First-principles data

| Crystal | Space group | System | Method | Remark | Highest Γ-point phonon frequency [cm^-1] |
|---|---|---|---|---|---|
| ordered GaP₀.₂₅As₀.₅Sb₀.₂₅ | I4̄ | uniaxially strained by -2% along [110] | PBEsol | without LO-TO splitting | 342 |
| Z-phase CrTaN | P4/nmm | - | PBEsol | without LO-TO splitting | 592 |
| BeCs₄P₂ | R3̄m | - | r2SCAN | without LO-TO splitting | 859 |
| ordered Mg₀.₂Cd₀.₈O | I4̄ | uniaxially strained by -2.25% along [001] | PBEsol0+SOC | without LO-TO splitting | 526 |
| Zn6S3Se2Te | P3m1 | +0.75% biaxial strain in the (0001) plane | PBEsol | without LO-TO splitting | 325 |
| HfSe2 | Pca21 | - | PBEsol0 | without LO-TO splitting | 243 |
| TaO2 | P42/mnm | on the lattice of VO2 | PET-OMat-S (machine-learned potential) | doubtful: it relaxed to a cell whose proportions differ from the given one's by over 8%; without LO-TO splitting | 845 |
| CdZnS2 | R3m | -2.4% uniaxial strain along [0001] | PBEsol | without LO-TO splitting | 333 |
| TiGeO₄ | I4̄m2 | biaxial ε∥ = -3.6%, (110) plane | r2SCAN | without LO-TO splitting | 788 |
| nickel trialuminide (NiAl₃) | C2/m | uniaxially strained by +2% along [100] | PET-OMAD-S (machine-learned potential) | without LO-TO splitting | 392 |
| Mo₂TiS₄Se₂ | P3̄m1 | - | rVV10 | without LO-TO splitting | 392 |
| KHSe | I4mm | - | rev-vdW-DF2 | without LO-TO splitting | 2318 |
| Ge₆SiC | P3m1 | biaxial ε∥ = -1.5%, (0001) plane | PET-OMAD-S (machine-learned potential) | without LO-TO splitting | 617 |
| Cd5Mn3Se4Te4 | R3m | - | MACE-MPA-0 (machine-learned potential) | not the ground state; without LO-TO splitting | 212 |
| Pt₃Se₄Te₂ | P3m1 | - | rVV10 | without LO-TO splitting | 196 |
| Zn₂Cd₂CaTe₅ | R3m | uniaxially strained by +0.75% along [0001] | HSE06 | without LO-TO splitting | 229 |
| cadmium cyanamide (CdCN₂) | R3̄m | applied [0001]–[112̄0] shear of +3% | PET-OMat-S (machine-learned potential) | without LO-TO splitting | 2027 |
| ordered Cd₀.₅Hg₀.₅Se | P4/mmm | - | PBEsol | without LO-TO splitting | 165 |
| ordered InAs₀.₇₅Sb₀.₂₅ | P3m1 | - | PET-OMat-S (machine-learned potential) | without LO-TO splitting | 201 |
| SrCuF4 | I4/mcm | - | HSEsol | without LO-TO splitting | 509 |
| VCo₂Si₂ | I4/mmm | - | PET-OMat-S (machine-learned potential) | without LO-TO splitting | 556 |
| LiAgAl2Se4 | I-42m | +1.8% shear strain between [110] and [001] | PBEsol | without LO-TO splitting | 406 |
| Cu₂NiSc₃ | Cmmm | +3% biaxial strain parallel to (001), zero out-of-plane strain | PBEsol | without LO-TO splitting | 217 |
| AlZr₂Sc | I4̄m2 | - | PET-OMAD-S (machine-learned potential) | without LO-TO splitting | 265 |
| Pd₃NbMg₂ | P4/mmm | - | MACE-MPA-0 (machine-learned potential) | without LO-TO splitting | 272 |
| barium hexafluorosilicate (BaSiF₆) | R3̄m | - | PBEsol | without LO-TO splitting | 699 |
| Nb₂MgB₆ | P6/mmm | - | BEEF-vdW | without LO-TO splitting | 859 |
| AlB₂N₃ | P3m1 | at 10 gigapascals | r2SCAN | without LO-TO splitting | 1208 |
| LuScN2 | Cmmm | - | PBEsol | without LO-TO splitting | 562 |
| H₅NI₂ | Imm2 | - | PBEsol+D3(BJ) | without LO-TO splitting | 3054 |
| alpha-carbon tetrafluoride | - | at 1 gigapascals | r²SCAN+D3(BJ) | without LO-TO splitting | 1297 |
| Ti2Rh2Co3Ni | Fmmm | +1.2% uniaxial strain along [001] | r2SCAN | without LO-TO splitting | 288 |